We ran r2SCAN+rVV10 on AlH3(NMe3) adsorbed on hydroxylated α-Al2O3(0001), with 15.3 bridging OH per nm² (undissociated, 0.73 molecules/nm²) and found that its distortion energy of the surface on adsorption is 0.31 eV, its adsorbate preparation energy is 0.52 eV, its interaction energy of adsorbate and substrate frozen in their adsorbed geometries is -1.99 eV and its nonlocal dispersion component of E_ads is -0.31 eV.
When NMe3 adsorbed on dried amorphous SiO2, with strained, exposed Si and 1.4 free OH per nm² (undissociated, 0.69 molecules/nm²) is calculated with r2SCAN+rVV10 (remark: one small patch, and a learned potential made the glass; the surface is metastable, as it has a lower form), the distortion energy of the surface on adsorption is 1.20 eV, the adsorbate preparation energy is 0.13 eV, the interaction energy of adsorbate and substrate frozen in their adsorbed geometries is -3.16 eV and the nonlocal dispersion component of E_ads is -0.32 eV.
We ran r2SCAN+rVV10 on the β-Si3N4(0001) surface bearing 6.0 NH2 and 6.0 NH per nm², with adsorbed NF3 (undissociated, 0.67 molecules/nm²) and found that its distortion energy of the surface on adsorption is 0.00 eV, its adsorbate preparation energy is 0.01 eV, its interaction energy of adsorbate and substrate frozen in their adsorbed geometries is -0.32 eV, its nonlocal dispersion component of E_ads is -0.18 eV, its change in zero-point energy upon adsorption is 0.02 eV and its highest normal-mode wavenumber of the adsorbate in the harmonic approximation is 1006 cm⁻¹.
When NH3 adsorbed on bare tetragonal SrTiO3(001) with TiO2 termination (undissociated, 0.83 molecules/nm²) is calculated with r2SCAN+rVV10 (remark: the real surface's reconstruction is left out), the distortion energy of the surface on adsorption is 0.13 eV, the adsorbate preparation energy is 0.01 eV, the interaction energy of adsorbate and substrate frozen in their adsorbed geometries is -1.37 eV, the nonlocal dispersion component of E_ads is -0.12 eV, the change in zero-point energy upon adsorption is 0.11 eV and the highest normal-mode wavenumber of the adsorbate in the harmonic approximation is 3600 cm⁻¹.
When pyridine adsorbed on hydroxylated monoclinic HfO2(-111), with 2.3 terminal OH and 2.3 bridging OH per nm² (undissociated, 0.76 molecules/nm²) is calculated with r2SCAN+rVV10, the distortion energy of the surface on adsorption is 0.24 eV, the adsorbate preparation energy is 0.02 eV, the interaction energy of adsorbate and substrate frozen in their adsorbed geometries is -1.73 eV and the nonlocal dispersion component of E_ads is -0.35 eV.
We ran r2SCAN+rVV10 on atomic Cl adsorbed on Si(111), with one H on each top Si atom (coverage 0.87 per nm²) (remark: a bond of the surface opens) and found that its distortion energy of the surface on adsorption is 1.84 eV, its interaction energy of adsorbate and substrate frozen in their adsorbed geometries is -3.42 eV, its nonlocal dispersion component of E_ads is -0.12 eV, its change in zero-point energy upon adsorption is 0.03 eV and its highest normal-mode wavenumber of the adsorbate in the harmonic approximation is 445 cm⁻¹.
We ran r2SCAN+rVV10 on thiophene adsorbed on bare Ru(0001) (coverage 0.99 per nm², intact) (remark: at best metastable, as a reacted form is lower in r2SCAN+rVV10) and found that its distortion energy of the surface on adsorption is 0.32 eV, its adsorbate preparation energy is 1.23 eV, its interaction energy of adsorbate and substrate frozen in their adsorbed geometries is -4.50 eV and its nonlocal dispersion component of E_ads is -0.65 eV.
We ran r2SCAN+rVV10 on CHF3 on clean Cu(111) (undissociated, 1.14 molecules/nm²) and found that its distortion energy of the surface on adsorption is 0.00 eV, its adsorbate preparation energy is 0.00 eV, its interaction energy of adsorbate and substrate frozen in their adsorbed geometries is -0.23 eV, its nonlocal dispersion component of E_ads is -0.16 eV, its change in zero-point energy upon adsorption is 0.00 eV and its highest normal-mode wavenumber of the adsorbate in the harmonic approximation is 3062 cm⁻¹.
We ran r2SCAN+rVV10 on CH4 on clean Rh(111) (undissociated, 1.01 molecules/nm²) and found that its distortion energy of the surface on adsorption is 0.00 eV, its adsorbate preparation energy is 0.00 eV, its interaction energy of adsorbate and substrate frozen in their adsorbed geometries is -0.21 eV, its nonlocal dispersion component of E_ads is -0.14 eV, its change in zero-point energy upon adsorption is 0.00 eV and its highest normal-mode wavenumber of the adsorbate in the harmonic approximation is 3135 cm⁻¹.
When SiH4 on clean Re(0001) (undissociated, 0.95 molecules/nm²) is calculated with r2SCAN+rVV10 (remark: partly dissociated, with a bond stretched by over 18%), the distortion energy of the surface on adsorption is 0.20 eV, the adsorbate preparation energy is 2.14 eV, the interaction energy of adsorbate and substrate frozen in their adsorbed geometries is -5.47 eV, the nonlocal dispersion component of E_ads is -0.32 eV, the change in zero-point energy upon adsorption is -0.01 eV and the highest normal-mode wavenumber of the adsorbate in the harmonic approximation is 2229 cm⁻¹.
When NH3 adsorbate on TiN(111) capped with a saturated NH layer in place of the next N layer (undissociated, 1.08 molecules/nm²) is calculated with r2SCAN+rVV10 (remark: an idealized termination), the distortion energy of the surface on adsorption is 0.03 eV, the adsorbate preparation energy is 0.00 eV, the interaction energy of adsorbate and substrate frozen in their adsorbed geometries is -0.26 eV, the nonlocal dispersion component of E_ads is -0.11 eV, the change in zero-point energy upon adsorption is 0.05 eV and the highest normal-mode wavenumber of the adsorbate in the harmonic approximation is 3581 cm⁻¹.
When Ti(OiPr)4 adsorbed on bare Ge(100), with buckled dimers (p(2×2)) (undissociated, 0.39 molecules/nm²) is calculated with r2SCAN+rVV10, the distortion energy of the surface on adsorption is 0.16 eV, the adsorbate preparation energy is 0.48 eV, the interaction energy of adsorbate and substrate frozen in their adsorbed geometries is -2.48 eV and the nonlocal dispersion component of E_ads is -0.74 eV.
When benzene adsorbed on hydroxylated anatase TiO2(001), with 4.7 terminal OH per nm² (undissociated, 0.78 molecules/nm²) is calculated with r2SCAN+rVV10 (remark: the real surface's reconstruction is left out), the distortion energy of the surface on adsorption is 0.03 eV, the adsorbate preparation energy is 0.00 eV, the interaction energy of adsorbate and substrate frozen in their adsorbed geometries is -0.59 eV and the nonlocal dispersion component of E_ads is -0.30 eV.
When SiMe2(NMe2)2 adsorbed on bare amorphous InGaZnO4 (undissociated, 0.86 molecules/nm²) is calculated with r2SCAN+rVV10 (remark: one small patch, and a learned potential made the glass), the distortion energy of the surface on adsorption is 0.80 eV, the adsorbate preparation energy is 0.66 eV, the interaction energy of adsorbate and substrate frozen in their adsorbed geometries is -3.62 eV and the nonlocal dispersion component of E_ads is -0.66 eV.